B₃N₃H₃Br₃ (Pnma) | HSE06 | calculated band gap: 6.21 eV
SrCu₂In₄ (Pnma) | r2SCAN | calculated band gap: 0.00 eV
NaRh(CO3)2 (R-3) | r2SCAN | calculated band gap: 2.36 eV
Ca₆EuO(PO₄)₄ (R3̄m) | HSE06 | calculated band gap: 3.90 eV
Sr3TiRuO7 (I4mm) | HSE06 | calculated band gap: 0.00 eV
NaEuGeO₄ (Pnma) | HSE06 | calculated band gap: 3.55 eV
La₆As₂Se₃S (C2/m) | HSE06 | calculated band gap: 0.00 eV
Fe₂Pt₈Cu (C2/m) | r2SCAN | calculated band gap: 0.00 eV
K₆Au₂HgO (C2/m) | r2SCAN | calculated band gap: 0.00 eV
Ca₂ZnZrS₅ (Cmc2₁) | r2SCAN | calculated band gap: 1.24 eV
Sc₄Nb₂Si₃C₃ (C2/c) | r2SCAN | calculated band gap: 0.00 eV
Ba4AmO5 (I4) | HSE06 | calculated band gap: 0.39 eV